DFT results

Pt (100)/CeO2 (111) stack | r2SCAN+rVV10 | closest atomic contact across the interface: 2.08 Å | interface dipole barrier: 1.30 eV
TaB2 (0001)/hexagonal GaN (0001)A stack, lattice match 2 | r2SCAN+rVV10 | closest atomic contact across the interface: 2.07 Å | interface dipole barrier: -0.497 eV
Sc5Si3 (10-10)/KTaO3 (110) stack | r2SCAN+rVV10 | closest atomic contact across the interface: 2.03 Å | interface dipole barrier: -0.862 eV
Fd-3m LiGa(110) on Pa-3 MgSe2(100) | r2SCAN+rVV10 | closest atomic contact across the interface: 2.40 Å | interface dipole barrier: -0.856 eV
rhombohedral LaAlO3 (01-12)/Si (100) stack, lattice match 3 | r2SCAN+rVV10 | closest atomic contact across the interface: 1.65 Å
Pm-3m HoTl(110) on F-43m BeSe(110) | r2SCAN+rVV10 | closest atomic contact across the interface: 2.67 Å | interface dipole barrier: -0.709 eV
CoGe2 (110)/cubic CuI (110) stack | r2SCAN+rVV10 | closest atomic contact across the interface: 2.41 Å | interface dipole barrier: -0.301 eV
MgBr2 (0001)/Si (111) stack | r2SCAN+rVV10 | closest atomic contact across the interface: 3.76 Å
Pt (100)/trigonal La2O3 (0001) stack, lattice match 2 | r2SCAN+rVV10 | closest atomic contact across the interface: 2.02 Å | interface dipole barrier: 1.49 eV
Zn3Mo2O9 (10-2)/SiO2 (110) (I-42d) stack | r2SCAN+rVV10 | closest atomic contact across the interface: 1.65 Å
LuRh2 (100)/AlGaN2 (100) [wurtzite (11-20)] stack | r2SCAN+rVV10 | closest atomic contact across the interface: 2.01 Å | interface dipole barrier: -0.923 eV
LaZn (111)/AlN (0001)A stack, lattice match 2 | r2SCAN+rVV10 | closest atomic contact across the interface: 2.36 Å | interface dipole barrier: 0.473 eV
IrO2 (110)/ZnF2 (110) stack | r2SCAN+rVV10 | closest atomic contact across the interface: 1.97 Å | interface dipole barrier: -0.270 eV
Co2Si (101)/cubic ZnS (110) stack | r2SCAN+rVV10 | closest atomic contact across the interface: 2.10 Å | interface dipole barrier: 0.332 eV
P-6m2 ZrTe(10-11) on P63mc GaN(10-10), fit 2 | r2SCAN+rVV10 | closest atomic contact across the interface: 2.16 Å | interface dipole barrier: -0.581 eV
rock-salt NbN (100)/ZnSe (110) stack | r2SCAN+rVV10 | closest atomic contact across the interface: 2.70 Å | interface dipole barrier: -1.47 eV